First-principles data

Calculations on C13H15N3O2 (space group #2) with r²SCAN+rVV10 yield a hole mass (at 15° from [110]) of 2.8 m_e, a hole mass (at 22° from a) of 9.4 m_e and a hole mass (at 4° from the normal to the ab plane) of 32 m_e.
Calculations on K3CrPu2S6 (space group #12) with r²SCAN yield a sizes of spin moments (with spin-orbit coupling, Cr) of 3.01 μB, a sizes of spin moments (with spin-orbit coupling, Pu) of 4.54 μB and a net spin moment (with spin-orbit coupling) of 12.71 μB per formula unit.
Calculations on Sr2Cr2F10·H2O (space group #64) with HSE yield a calculated band gap of 5.23 eV.
With HSE, we obtain for RbNb3O6(TeO3)2 (space group Pbcm) a calculated band gap of 3.86 eV.
Calculations on Ca2Pd2Cu4P5 (space group #139) with r²SCAN yield a states at the Fermi level of 0.26 per eV per atom.
With r²SCAN+rVV10, we obtain for Ta2NbTe6 (space group #12) a unscreened plasma energy of free electrons of 2.23 eV, a least unscreened plasma energy over polarisations of 1.32 eV, a lowest plasmon of 19.41 eV, a sunlight absorbed by an opaque piece of 57 %, a daylight through a 10 nm film of 37 % and a width of hyperbolic range of 0.00 eV.
Calculations on ScCuZnIn (space group #216) with r²SCAN yield a unscreened plasma energy of free electrons of 5.59 eV, a lowest plasmon of 13.00 eV, a sunlight absorbed by an opaque piece of 45 %, a daylight through a 10 nm film of 21 % and a mean interband ε2 from 800 to 2500 nm of 9.4.
Calculations on Ir6Zn5Ga (space group #71) with r²SCAN yield an interband ε2 (0.5 eV) of 37, an interband ε2 (0.75 eV) of 18, an interband ε2 (1 eV) of 9.0, an interband ε2 (1.25 eV) of 4.6, an interband ε2 (1.5 eV) of 3.6 and an interband ε2 (2 eV) of 6.1.
Calculations on RbK2OF (space group #11) with r²SCAN + SOC yield a valence spin splitting of 0.00 meV, a valence spin splitting coefficient α of 0.00 eV Å, a conduction spin splitting of 0.00 meV and a conduction spin splitting coefficient α of 0.00 eV Å.
Calculations on AgCu(SeO4)2 (space group P-1) with r²SCAN+U yield a Curie Weiss temperature of -58 K.
With r²SCAN+rVV10 shifted to the HSE06 gap, we obtain for Tl2U2S5 (space group #64) a refractive index at long wavelengths of 2.87, an electronic permittivity of 8.23, a refractive index at 589 nm of 3.26, a birefringence at long wavelengths of 0.211, a birefringence at 589 nm of 0.387 and an onset of direct absorption at 1 per μm of 1.88 eV.
With r²SCAN+rVV10 shifted to the HSE06 gap, we obtain for C9H9ClO3 (space group #4) a refractive index at 589 nm (along b) of 1.58, a refractive index at 589 nm (at 30° from a) of 1.77 and a refractive index at 589 nm (at 45° from c) of 1.86.
With HSE, we obtain for C2PCl9 (space group #166) a calculated least direct gap of 4.77 eV and a calculated band gap with spin-orbit coupling of 4.70 eV.
Calculations on Fr2CoO3 (space group #63) with r²SCAN+U yield a largest spin moment within a sphere of 2.84 μB.
Calculations on Tb3Ru4Si12 (space group Cmce) with r²SCAN yield a formation energy of -0.67 eV/atom.
With r²SCAN, we obtain for Mg2TaNb3N6 (space group #12) a mean Bader charge (Mg) of 1.73 e, a mean Bader charge (Ta) of 2.40 e, a mean Bader charge (Nb) of 1.84 e and a mean Bader charge (N) of -1.90 e.
Calculations on B6H10 (space group #36) with r²SCAN+rVV10 yield an electron mass (along b) of 0.81 m_e, an electron mass (along a) of 2.3 m_e and an electron mass (along c) of 2.6 m_e.
With r²SCAN, we obtain for Pd6Zn2Si (space group #189) a mean Bader charge (Pd) of -0.35 e, a mean Bader charge (Zn) of 0.47 e and a mean Bader charge (Si) of 1.14 e.
Calculations on Ni2ScSnO6 (space group R3) with r²SCAN+U yield a states at Fermi level with spin-orbit coupling of 0.19 per eV per atom.
Calculations on NiP4O12 (space group #15) with r²SCAN+U yield a gap slope with pressure of 59.3 meV/GPa, a calculated gap slope with log volume of -2.03 eV, a log moment slope with log volume of 0.86 and a hydrostatic bulk modulus of 34.3 GPa.
Calculations on CoGe (space group #191) with r²SCAN yield a formation energy of -0.06 eV/atom.
Calculations on Sr2AlSbS5 (space group #36) with r²SCAN yield a hole mass (along a) of 0.49 m_e, a hole mass (along c) of 0.95 m_e and a hole mass (along b) of 10 m_e.
Calculations on LiSr2Pt4Ge3 (space group #115) with r²SCAN yield a states at the Fermi level per eV per atom of its element (Sr 4d) of 0.39, a states at the Fermi level per eV per atom of its element (Pt 5d) of 0.38, a states at the Fermi level per eV per atom of its element (Ge 4s) of 0.050 and a states at the Fermi level per eV per atom of its element (Ge 4p) of 0.58.
Calculations on Ni2InP (space group #59) with r²SCAN yield a mean interband ε2 from 800 to 2500 nm of 31.